First-principles data

the reaction SiClF3* → SiF3* + Cl* on Si-terminated tetragonal MoSi2(112); rev-vdW-DF2 (remark: this method missed its lab check); activation barrier from the adsorbed reactant 0.58 eV; energy of the transition state relative to the gas-phase reactant 0.30 eV
reaction IrO(hfac)* → Ir(hfac)* + O* on Ir(211), hfac: hexafluoroacetylacetonate; optB88-vdW//rev-vdW-DF2 (remark: the same calculation in rev-vdW-DF2 missed its lab check); activation barrier from the adsorbed reactant 0.73 eV
the reaction BH2OH* → BHOH* + H* on Mo(111); rev-vdW-DF2 (remark: this method missed its lab check); activation barrier from the adsorbed reactant 0.17 eV; energy of the transition state relative to the gas-phase reactant -1.74 eV
loss of one H atom from adsorbed CH3NH2 to the Al/Co-terminated CoAl(110) surface, leaving CH3NH* and H*; rev-vdW-DF2 (remark: this method missed its lab check); activation barrier from the adsorbed reactant 0.91 eV; energy of the transition state relative to the gas-phase reactant -0.20 eV
dissociation of adsorbed WO(OH)Cl2 into adsorbed WO2Cl2 and H on W(110); rev-vdW-DF2 (remark: this method missed its lab check); activation barrier from the adsorbed reactant 0.57 eV
the reaction CH2CHCHCO* → CHCHCHCO* + H* on Rh(211); r2SCAN+rVV10//rev-vdW-DF2 (remark: the same calculation in rev-vdW-DF2 missed its lab check; the slab's lower magnetic state isn't used); activation barrier from the adsorbed reactant 0.55 eV; energy of the transition state relative to the gas-phase reactant -3.11 eV
the reaction CH3C(O)O* → CH2C(O)O* + H* on Ru(0001); RPBE//rev-vdW-DF2; activation barrier from the adsorbed reactant 1.20 eV
scission of chemisorbed CH3NC(CH3)NCH2 into adsorbed CH3NC(CH3)NCH and adsorbed H on CsCl-type RuSi(110) with Ru/Si termination; rev-vdW-DF2 (remark: this method missed its lab check); activation barrier from the adsorbed reactant 0.76 eV; energy of the transition state relative to the gas-phase reactant -1.64 eV